DFT results

[optB88-vdW//rev-vdW-DF2] the reaction SiClOCH(CH3)2* → CH3CH(CH3)O* + SiCl* on Si-terminated C54-TiSi2(111) (remark: the same calculation in rev-vdW-DF2 missed its lab check): activation barrier from the adsorbed reactant = 0.71 eV
[RPBE//rev-vdW-DF2] reaction Rh(C2H4)2(Cp)* → Rh(cyclo[CCHCHCHCH])(C2H4)2* + H* on Rh(111) (remark: the reactant is unbound in this method, so this means little): activation barrier from the adsorbed reactant = 0.58 eV